1. Zr2IrP (P2_1/m): DFT-r2SCAN Re(ε) at 633 nm 4.2, ε_2 at 633 nm 18
2. Sn2OBrF (Cmme): DFT-r2SCAN Br 4p electron count per atom (filled states) 5.4, centroid of the occupied Br 4p PDOS (E_VBM = 0) -2.23 eV, F 2p electron count per atom (filled states) 5.6, centroid of the occupied F 2p PDOS (E_VBM = 0) -5.07 eV
3. MgZr6N (P-1): DFT-r2SCAN average Mg Bader charge 1.29 e, average Zr Bader charge 0.12 e, average N Bader charge -2.02 e
4. Lu3Ni7B2 (P63/mmc): DFT-r2SCAN CIE 1976 lightness 80, a* (CIELAB colour) 2, color parameter b* 5, CIELAB chroma C* 5